Calculated properties

GeS (R3m) (-4.5% biaxial strain in the (0001) plane) was studied in optB86b-vdW, where its lowest optical phonon frequency at Γ (imaginary shown as negative) equals 183.8 cm⁻¹. Within GFN1-xTB (tight binding), Ga$_{3}$AlAs$_{4}$ (I$\bar{4}$2m, no. 121) (uniaxial strain ε = +3% along [100]) is found to have a lowest optical phonon frequency at Γ (imaginary shown as negative) of 60.17 cm⁻¹. Pr$_{2}$CdTiO$_{6}$ (Fm$\bar{3}$m, no. 225) was studied in PET-OMat-S (machine-learned potential), where its lowest optical phonon frequency at Γ (imaginary shown as negative) equals -295.5 cm⁻¹. LuNbO$_{4}$ (P$\bar{4}$m2, no. 115) was studied in r2SCAN+D3(BJ)-ATM, where its lowest optical phonon frequency at Γ (imaginary shown as negative) equals -184.9 cm⁻¹. Cd$_{4}$SeTe$_{3}$ (P3m1, no. 156) was studied in bond-order (force field), where its lowest optical phonon frequency at Γ (imaginary shown as negative) equals 33.96 cm⁻¹. PtCu$_{2}$ (P$\bar{3}$m1, no. 164) ((0001)-plane biaxial strain: +1.5%) was studied in PBE, where its lowest optical phonon frequency at Γ (imaginary shown as negative) equals 79.83 cm⁻¹. Within MACE-MPA-0 (machine-learned potential), Y$_{2}$AgO$_{4}$ (I4/mmm, no. 139) is found to have a lowest optical phonon frequency at Γ (imaginary shown as negative) of -129.4 cm⁻¹. WNbCo$_{6}$ (P$\bar{6}$m2, no. 187) was studied in PET-OMat-S (machine-learned potential), where its lowest optical phonon frequency at Γ (imaginary shown as negative) equals 113.1 cm⁻¹.